Computed values

Al2AuCu (Pmm2, no. 25) | r2SCAN | Cu 3d PDOS per atom integrated over occupied states: 9.7 | occupied Cu 3d band center relative to the Fermi level: -3.91 eV | Au 5d PDOS per atom integrated over occupied states: 9.6 | occupied Au 5d band center relative to the Fermi level: -6.22 eV | Al 3p PDOS per atom integrated over occupied states: 2.4 | occupied Al 3p band center relative to the Fermi level: -4.71 eV
AgCuLa2Si2 (P-6m2, no. 187) | r2SCAN | La 5d PDOS per atom integrated over occupied states: 2.0 | occupied La 5d band center relative to the Fermi level: -2.58 eV | La 4f PDOS per atom integrated over occupied states: 0.2 | occupied La 4f band center relative to the Fermi level: -1.77 eV | Cu 3d PDOS per atom integrated over occupied states: 9.7 | occupied Cu 3d band center relative to the Fermi level: -3.37 eV
AlPt2Ba5O11 (Pnma, no. 62) | r2SCAN | O 2p PDOS per atom integrated over occupied states: 5.2 | occupied O 2p band center relative to the Fermi level: -2.74 eV
ZnNi2La2 (P4/mbm, no. 127) | r2SCAN | La 5d PDOS per atom integrated over occupied states: 2.6 | occupied La 5d band center relative to the Fermi level: -2.10 eV | La 4f PDOS per atom integrated over occupied states: 0.2 | occupied La 4f band center relative to the Fermi level: -1.47 eV | Ni 3d PDOS per atom integrated over occupied states: 8.9 | occupied Ni 3d band center relative to the Fermi level: -1.78 eV
Zn2La4S (C2/m, no. 12) | r2SCAN | La 5d PDOS per atom integrated over occupied states: 2.3 | occupied La 5d band center relative to the Fermi level: -1.51 eV | La 4f PDOS per atom integrated over occupied states: 0.1 | occupied La 4f band center relative to the Fermi level: -1.43 eV | Zn 3d PDOS per atom integrated over occupied states: 9.9 | occupied Zn 3d band center relative to the Fermi level: -7.13 eV
ordered CaNi2Sb0.5As1.5 (P-4m2, no. 115) | r2SCAN | As 4s PDOS per atom integrated over occupied states: 1.7 | occupied As 4s band center relative to the Fermi level: -11.70 eV | As 4p PDOS per atom integrated over occupied states: 4.1 | occupied As 4p band center relative to the Fermi level: -4.04 eV
Ga2RhCo (P4/mmm, no. 123) | r2SCAN | Co 3d PDOS per atom integrated over occupied states: 8.0 | occupied Co 3d band center relative to the Fermi level: -2.05 eV | Rh 4d PDOS per atom integrated over occupied states: 8.4 | occupied Rh 4d band center relative to the Fermi level: -3.03 eV | Ga 4s PDOS per atom integrated over occupied states: 1.0 | occupied Ga 4s band center relative to the Fermi level: -8.03 eV
Sn4Mg2La3 (C2/m, no. 12) | r2SCAN | La 5d PDOS per atom integrated over occupied states: 2.2 | occupied La 5d band center relative to the Fermi level: -2.02 eV | La 4f PDOS per atom integrated over occupied states: 0.1 | occupied La 4f band center relative to the Fermi level: -1.50 eV | Sn 5s PDOS per atom integrated over occupied states: 1.4 | occupied Sn 5s band center relative to the Fermi level: -7.56 eV
Ga2PtTi (P4/mmm, no. 123) | r2SCAN | Ga 4p PDOS per atom integrated over occupied states: 2.3 | occupied Ga 4p band center relative to the Fermi level: -4.13 eV
K6AmO6 (R-3) | r2SCAN | O 2p PDOS per atom integrated over occupied states: 4.9 | VBM-referenced center of mass of the occupied O 2p partial DOS: -1.90 eV
AgCNH2S2 (I-42d, no. 122) | r2SCAN | H 1s PDOS per atom integrated over occupied states: 0.5 | VBM-referenced center of mass of the occupied H 1s partial DOS: -8.68 eV | S 3p PDOS per atom integrated over occupied states: 4.4 | VBM-referenced center of mass of the occupied S 3p partial DOS: -2.64 eV
IrNbTaZr (F-43m, no. 216) | r2SCAN | Zr 4d PDOS per atom integrated over occupied states: 3.1 | occupied Zr 4d band center relative to the Fermi level: -2.30 eV | Ta 5d PDOS per atom integrated over occupied states: 3.9 | occupied Ta 5d band center relative to the Fermi level: -2.21 eV | Nb 4d PDOS per atom integrated over occupied states: 4.5 | occupied Nb 4d band center relative to the Fermi level: -1.55 eV
HfTaN (P4/nmm) | r2SCAN | Hf 5d PDOS per atom integrated over occupied states: 2.5 | occupied Hf 5d band center relative to the Fermi level: -3.79 eV | Ta 5d PDOS per atom integrated over occupied states: 3.9 | occupied Ta 5d band center relative to the Fermi level: -2.13 eV | N 2p PDOS per atom integrated over occupied states: 4.1 | occupied N 2p band center relative to the Fermi level: -5.59 eV
Na2NHSO3 (Pccn, no. 56) | r2SCAN | N 2p PDOS per atom integrated over occupied states: 4.3 | VBM-referenced center of mass of the occupied N 2p partial DOS: -2.66 eV | H 1s PDOS per atom integrated over occupied states: 0.5 | VBM-referenced center of mass of the occupied H 1s partial DOS: -7.23 eV | S 3p PDOS per atom integrated over occupied states: 1.3 | VBM-referenced center of mass of the occupied S 3p partial DOS: -6.59 eV
MgNiAl3 (Pnma) | r2SCAN | Ni 3d PDOS per atom integrated over occupied states: 9.0 | occupied Ni 3d band center relative to the Fermi level: -2.57 eV | Al 3p PDOS per atom integrated over occupied states: 2.5 | occupied Al 3p band center relative to the Fermi level: -3.71 eV
Rb2MoO3(SeO3) (Pnma) | r2SCAN | Rb 4p PDOS per atom integrated over occupied states: 6.0 | VBM-referenced center of mass of the occupied Rb 4p partial DOS: -8.49 eV | Mo 4d PDOS per atom integrated over occupied states: 3.4 | VBM-referenced center of mass of the occupied Mo 4d partial DOS: -3.69 eV | Se 4p PDOS per atom integrated over occupied states: 2.2 | VBM-referenced center of mass of the occupied Se 4p partial DOS: -4.29 eV